Simulation summary

1. PdCaSb (Pnma): DFT-r2SCAN resistivity–mean free path product along the worst axis 28.6 ×10⁻¹⁶ Ω m²
2. RuNi₂Sc₆ (Immm): DFT-r2SCAN resistivity–mean free path product along the worst axis 39.7 ×10⁻¹⁶ Ω m², current spin polarisation P -7 %
3. AlPt₂TiLa (I4̄m2): DFT-r2SCAN resistivity–mean free path product along the worst axis 45.7 ×10⁻¹⁶ Ω m²
4. Rh₅La₂Sb₂ (P4/mmm): DFT-r2SCAN resistivity–mean free path product along the worst axis 26.5 ×10⁻¹⁶ Ω m²